Q: What does HSE06 on r2SCAN+rVV10 geometries give for wurtzite MgO with 5 Be for Mg in 16 formula units (single quasirandom atomic arrangement, relaxed to σij = 0) (remark: not checked against measurements; the wurtzite cell's phonons weren't tested)?
A: The energy relative to the rock-salt phase is -21.7 meV per formula unit.

Q: What does r2SCAN meta-GGA give for the screw-oriented perfect dislocation in gallium phosphide (space group F-43m) (Burgers vector b = 1/2⟨110⟩, ξ = ⟨110⟩, lowest-energy core configuration among those tried, dipole supercell, d_core–core = 19 Å) (remark: not checked against measurements)?
A: The Kb²/4π is 0.403 eV/Å and the excess volume per unit length of dislocation line is 2.9 Å³/Å.

Q: What does r2SCAN with semicore states give for an O atom (bonded to 3 In and 1 Zn at 2.05 to 2.35 Å) in amorphous In-Zn oxide (In:Zn = 5:1) (defect-free, quenched sample 1) (remark: such values missed their lab check; a learned potential made the glass; the sign means little, as η is near 1)?
A: The ¹⁷O NMR quadrupolar coupling parameter C_Q is 3.51 MHz.

Q: What does ωB97X-D3(BJ) give for gaseous HfF(NH2) (name: amidofluorohafnium)?
A: The Hf–F distance is 1.901 Å, the Hf–N distance is 1.994 Å and the θ_F-Hf-N is 128 deg.